Simulation summary

With LAK on r2SCAN geometries, we obtain for an In atom (bonded to 6 O at 2.10 to 2.52 Å) in a-InGaZnO4 model prepared by cooling at 270 K/ps (sample 5, generated by quenching, no defect introduced) (remark: such values missed their lab check, which had only other elements; a learned potential made the glass) a quadrupole coupling C_Q of ¹¹⁵In of 206 MHz.
Calculations on an In atom (bonded to 5 O; to 6 O without the defect; 2.39 Å from the defect) at an O vacancy (charge +2; the missing O was bonded to 2 In and 1 Ga; nearest metals In at 2.2 Å, In at 2.4 Å, Ga at 2.8 Å, Ga at 3.1 Å and Ga at 3.4 Å) in amorphous In-Ga oxide (In:Ga = 1:1) with LAK on r2SCAN geometries (remark: such values missed their lab check, which had only other elements; a learned potential made the glass; includes a lasting rearrangement of the glass) yield a quadrupole coupling C_Q of ¹¹⁵In of -426 MHz.